Computed values

Within HSE06 (partly with r²SCAN force constants) + T-matrix and Boltzmann transport, a phosphorus substitutional on oxygen in corundum-type gallium oxide (RTA at 300 K, 1×10²⁰ cm⁻³ defects in the +5 charge state, P displaced on relaxation into an interstitial–vacancy-like pair, without phonon–carrier scattering) (remark: the same calculation in r2SCAN missed its lab check on dopants that give free carriers; the defect's scattering is probably a little low) is found to have a frequency below which phonons contribute 50% of κL of 2.1 THz and a Λph at 50% cumulative κph of 40 nm.